First-principles data

## O vacancy near the interface of SiO$_{2}$ on Si$_{0.75}$Ge$_{0.25}$(001) at the in-plane lattice constant of Si, 2.0 Å into the amorphous SiO2 from interface 1, total charge 0, reaction: Si-Si + HCl → Si-Cl + H-Si
r2SCAN+rVV10 results
remark: one path at one site in one model; may include a change elsewhere in the stack; not checked against measurements
energy of the initial state relative to the neutral site alone and HCl in the gas: 0.41 eV
energy of the transition state relative to the neutral site alone and HCl in the gas: 1.34 eV
energy of the final state relative to the neutral site alone and HCl in the gas: -0.87 eV

## regular Si-O bond in the near-interface region of SiO$_{2}$ on the polar surfaces of GaN, 1.3 Å into the amorphous SiO2 from interface 1, the Ga face, (0001), of GaN against SiO2, total charge 0, reaction: among the atoms of Si-O + HCl, a step that breaks O-H and forms O-H
r2SCAN results
remark: one path at one site in one model; not checked against measurements
energy of the initial state relative to the neutral site alone and HCl in the gas: -1.25 eV
energy of the final state relative to the neutral site alone and HCl in the gas: -1.45 eV